Calculated properties

clean (001) face of HfO₂ in the monoclinic phase, Cl atom (bonded to Ta, and to 2 Hf of the surface) of intact adsorbed TaCl5, 0.95 nm⁻² coverage | PBEsol ΔSCF on r²SCAN+rVV10 geometries (remark: its lab check passed, but had no case like this; the surface is metastable, as it has a lower form; at best metastable, as a reacted form is lower) | binding energy E_b of the chlorine 2p3/2 level with respect to the vacuum level of the surface without adsorbates (calibrated to one measured line) 205.07 eV